At the r²SCAN level, Y4PtAl3 in Pmm2 shows a volume of 24 Å³ per atom.
At the HSE06 level, tetragonal Sr<sub>3</sub>GeO<sub>5</sub> in I4cm shows a net magnetic moment of 0.0 μB per atom.